Relaxed structures from a DFT study of these cases:
- (cyclopentadienyl)tris(dimethylamido)hafnium adsorbed on a full inhibitor layer of (dimethylamino)trimethylsilane (bound by SiMe3(NMe2) → SiC5H14N* + ½ H2; 1.9 per nm²), less one molecule per cell, on bare Ru(0001)
- the reaction [C5H14NSi]* + HfCp(NMe2)3 → NMe2* + [C5H14NSi]Hf(C5H5)(NMe2)2* (HfCp(NMe2)3 = (cyclopentadienyl)tris(dimethylamido)hafnium) at a full inhibitor layer of (dimethylamino)trimethylsilane (bound by SiMe3(NMe2) → SiC5H14N* + ½ H2; 1.9 per nm²) on bare Ru(0001)
- the reaction HfCp(NMe2)3 → C11H22HfN3* + H* (by C-H scission; HfCp(NMe2)3 = (cyclopentadienyl)tris(dimethylamido)hafnium) at a full inhibitor layer of (dimethylamino)trimethylsilane (bound by SiMe3(NMe2) → SiC5H14N* + ½ H2; 1.9 per nm²), less one molecule per cell, on bare Ru(0001)
- the reaction HfCp(NMe2)3 → C11H22HfN3* + H* (by C-H scission; HfCp(NMe2)3 = (cyclopentadienyl)tris(dimethylamido)hafnium) at a full inhibitor layer of (dimethylamino)trimethylsilane (bound by SiMe3(NMe2) → SiC5H14N* + ½ H2; 1.9 per nm²) on bare Ru(0001)
- the reaction HfCp(NMe2)3 → Hf(C5H5)(NMe2)2* + NMe2* (HfCp(NMe2)3 = (cyclopentadienyl)tris(dimethylamido)hafnium) at a full inhibitor layer of (dimethylamino)trimethylsilane (bound by SiMe3(NMe2) → SiC5H14N* + ½ H2; 1.9 per nm²) on bare Ru(0001)
- (cyclopentadienyl)tris(dimethylamido)hafnium adsorbed on a full inhibitor layer of (dimethylamino)trimethylsilane (bound by SiMe3(NMe2) → SiC5H14N* + ½ H2; 1.9 per nm²) on bare Ru(0001)

They can include metastable forms and reference structures, such as a clean host or a free molecule. Learned potentials proposed many of the starting structures, and made any amorphous part.

A slab (C26H65HfN6Ru100Si3), relaxed in r2SCAN+rVV10 with the first 50 atoms held:
201
Lattice="13.485 0 0 -6.7425 11.6784 0 0 0 30" pbc="T T F"
Ru 0 1.557 6
Ru 2.697 1.557 6
Ru 5.394 1.557 6
Ru 8.091 1.557 6
Ru 10.788 1.557 6
Ru -1.349 3.893 6
Ru 1.348 3.893 6
Ru 4.045 3.893 6
Ru 6.742 3.893 6
Ru 9.439 3.893 6
Ru -2.697 6.229 6
Ru 0 6.229 6
Ru 2.697 6.229 6
Ru 5.394 6.229 6
Ru 8.091 6.229 6
Ru -4.046 8.564 6
Ru -1.349 8.564 6
Ru 1.348 8.564 6
Ru 4.045 8.564 6
Ru 6.742 8.564 6
Ru -5.394 10.9 6
Ru -2.697 10.9 6
Ru 0 10.9 6
Ru 2.697 10.9 6
Ru 5.394 10.9 6
Ru 1.348 0.779 8.126
Ru 4.045 0.779 8.126
Ru 6.742 0.779 8.126
Ru 9.439 0.779 8.126
Ru 12.136 0.779 8.126
Ru 0 3.114 8.126
Ru 2.697 3.114 8.126
Ru 5.394 3.114 8.126
Ru 8.091 3.114 8.126
Ru 10.788 3.114 8.126
Ru -1.349 5.45 8.126
Ru 1.348 5.45 8.126
Ru 4.045 5.45 8.126
Ru 6.742 5.45 8.126
Ru 9.439 5.45 8.126
Ru -2.697 7.786 8.126
Ru 0 7.786 8.126
Ru 2.697 7.786 8.126
Ru 5.394 7.786 8.126
Ru 8.091 7.786 8.126
Ru -4.046 10.121 8.126
Ru -1.349 10.121 8.126
Ru 1.348 10.121 8.126
Ru 4.045 10.121 8.126
Ru 6.742 10.121 8.126
Ru 0.008 1.567 10.25
Ru 2.693 1.566 10.24
Ru 5.397 1.57 10.245
Ru 8.095 1.559 10.249
Ru 9.439 3.888 10.249
Ru -2.687 6.221 10.244
Ru 0 6.229 10.25
Ru -1.338 8.561 10.24
Ru 4.044 8.566 10.249
Ru 6.734 8.558 10.241
Ru 5.384 10.894 10.245
Ru 10.783 1.559 10.252
Ru -1.339 3.889 10.252
Ru 1.347 3.885 10.262
Ru 4.045 3.892 10.251
Ru 6.741 3.903 10.257
Ru 2.697 6.227 10.258
Ru 5.402 6.231 10.261
Ru 8.079 6.23 10.25
Ru -4.057 8.571 10.252
Ru 1.342 8.57 10.263
Ru -5.382 10.907 10.252
Ru -2.696 10.885 10.253
Ru 0.006 10.887 10.252
Ru 2.688 10.894 10.254
Ru 12.13 0.743 12.293
Ru 1.305 0.753 12.335
Ru 4.038 0.769 12.297
Ru 6.72 0.803 12.295
Ru 9.445 0.805 12.292
Ru 2.719 3.122 12.297
Ru 5.362 3.134 12.288
Ru 8.109 3.093 12.293
Ru 10.759 3.109 12.29
Ru 4.026 5.443 12.297
Ru -1.313 5.47 12.285
Ru 1.359 5.471 12.296
Ru 9.471 5.454 12.294
Ru -2.697 7.796 12.302
Ru -0.003 7.761 12.297
Ru 2.711 7.767 12.296
Ru 5.372 7.804 12.294
Ru 8.138 7.759 12.338
Ru -4.046 10.121 12.299
Ru 4.049 10.085 12.286
Ru 6.757 10.11 12.301
Ru -1.346 10.17 12.341
Ru -0.002 3.144 12.404
Ru 6.713 5.443 12.411
Ru 1.38 10.1 12.414
C 0.048 0.225 14.041
C 9.249 6.927 14.024
C -1.167 11.533 14.034
H 9.61 5.822 14.146
H 12.395 0.443 14.159
H 6.334 0.734 14.151
H -3.374 7.491 14.449
H 4.653 0.302 14.466
H 6.867 10.885 14.477
N -0.072 3.086 14.712
N 1.357 10.164 14.748
H 8.642 0.544 14.838
H 3.02 2.117 14.837
H 11.377 2.459 14.784
H -1.853 4.214 14.786
N 6.761 5.495 14.752
H 3.254 11.081 14.818
H 6.489 3.407 14.863
H 8.184 3.919 14.897
H 5.006 6.685 14.921
H 1.736 4.169 14.953
H 4.742 4.936 14.988
H 0.264 5.147 14.99
H -1.066 8.032 14.985
H 1.309 8.054 14.996
H 6.255 8.681 14.988
H 2.924 8.77 14.979
C -1.469 3.261 15.171
C 2.246 11.253 15.212
Si 0.618 1.499 15.275
C 0.704 4.193 15.306
C 7.178 4.165 15.252
C 5.412 5.747 15.301
Si 7.898 6.809 15.297
C 1.894 8.912 15.328
Si -0.358 10.427 15.296
C 2.43 1.689 15.654
C 6.974 8.366 15.747
C -1.195 8.818 15.734
H -2.269 9.02 15.813
H 7.714 9.168 15.848
H 2.841 0.696 15.87
H -1.527 3.274 16.266
H 2.296 11.284 16.309
H 0.686 4.132 16.405
H 7.16 4.129 16.351
H 5.44 5.779 16.401
H 1.897 8.954 16.427
H 2.541 2.312 16.547
H 2.995 5.709 16.54
H 6.462 8.254 16.708
H -0.842 8.463 16.707
H 6.817 0.722 16.801
H 9.343 5.369 16.775
H 12.258 0.901 16.89
C -0.157 1.114 16.948
C 8.703 6.245 16.906
C -0.308 11.384 16.919
H 0.451 6.366 16.998
H 9.336 7.061 17.271
H -1.331 11.463 17.3
H 0.332 0.226 17.361
H 4.558 2.627 17.394
C 2.623 6.208 17.423
H -0.002 1.931 17.661
H 7.977 6.022 17.694
C 1.275 6.54 17.671
H 0.287 10.881 17.688
H 4.732 4.325 17.854
H -1.056 5.3 18.055
C 4.489 3.334 18.234
H -1.793 3.732 18.405
H 2.907 1.244 18.499
C 3.387 6.634 18.536
H 4.453 6.516 18.665
N 3.177 3.319 18.847
C -1.263 4.588 18.853
C 1.199 7.177 18.934
H 5.271 3.046 18.955
C 2.867 1.978 19.317
Hf 1.903 4.81 19.445
H 0.298 7.539 19.409
N -0.054 4.163 19.528
C 2.507 7.238 19.469
H -1.97 5.058 19.555
H 1.864 1.928 19.747
H 3.581 1.648 20.088
H -0.8 2.244 20.055
H 2.786 7.652 20.426
C -0.407 3.16 20.524
H 0.454 2.891 21.137
H -1.189 3.538 21.2
H 4.197 3.794 21.336
N 2.334 4.745 21.438
H 0.55 5.753 21.903
C 3.571 4.324 22.056
H 4.149 5.178 22.447
C 1.485 5.444 22.379
H 1.97 6.346 22.789
H 3.384 3.651 22.907
H 1.223 4.804 23.235
